Computed values

LiZn₂ScO₄ (lithium zinc scandium oxide) (space group I4̄2m)
functional: HSE
conduction-band effective mass: 0.41 mₑ

NbRhGe (space group F-43m), +1% uniaxial strain along [110]
functional: r²SCAN
D_calc: 8.471 g/cm³
average nearest-neighbour interatomic distance: 2.569 angstrom
shortest Ge–neighbor distance in the first coordination shell: 2.571 angstrom
maximum distance from Ge to its first-shell neighbors: 2.581 angstrom
mean transverse normal strain: -0.305 %